Computed values

Compound	Symmetry	Case	Method	Mean initial-state O 1s core-level binding energy [eV]	Largest initial-state O 1s core-level shift between any two sites [eV]
GaY3O6	Cmc2_1	element: O	r2SCAN, initial state alone	526.18	0.84
GaNb3O9	Pmc21	element: O	r2SCAN, initial state alone	526.63	0.72
Sr2Al2O5	Ima2	element: O	r2SCAN, initial state alone	526.49	0.79